{"compound": "RuSeTe", "space_group": "Pmn21", "system": "(100) surface, 9.9 Å film", "method": "PET-OMAD-S (machine-learned potential)", "surface energy [J/m²]": 1.2}
{"compound": "rock-salt yttrium monoantimonide(001) surface", "space_group": "Fm-3m", "system": "film thickness 6.1 Å", "method": "DFT (PBEsol)", "surface energy [J/m²]": 0.6}